Calculated properties

With SevenNet-l3i5 (machine-learned potential), we obtain for Mn2FeAl5 (Amm2) a formation energy of -0.3 eV per atom.